{"compound": "methylated a-SiO2 slab modeling SiOCH, bearing 2.8 Si-CH3 groups and 1.4 OH groups per nm²", "system": "reaction O-[C5H13O2Si]* + MoO2Cl2 → O-MoO2Cl* + [C5H13O2Si]Cl at a full inhibitor layer of trimethoxy(propyl)silane (bound by Si(nPr)(OMe)3 + H* → SiC5H13O2* + CH4O; 0.7 per nm²), 1.45 nm² cell", "method": "r²SCAN+rVV10", "remark": "not checked against measurements; one patch of a glass that a learned potential made; the slab may have a lower form", "E_TS relative to the separated reactants [eV]": 0.78, "energy barrier with respect to the adsorbed state [eV]": 1.36, "reaction energy before product desorption, relative to the separated reactants [eV]": -0.10, "overall reaction energy, separated reactants to separated products [eV]": 0.64}
{"compound": "loss of one H atom from adsorbed CHOH to the Pt(111) surface, leaving HCO* and H*", "method": "harmonic transition-state theory on optB88-vdW//rev-vdW-DF2", "remark": "the same calculation in rev-vdW-DF2 missed its lab check on barriers", "log10 of the rate constant of the forward reaction in s⁻¹ at 200 °C": 11.8, "log10 of the rate constant of the forward reaction in s⁻¹ at 300 °C": 12.1, "log10 of the rate constant of the forward reaction in s⁻¹ at 400 °C": 12.3, "log10(k_rev/s⁻¹) at 300 °C, per site at unit coverages": 8.6}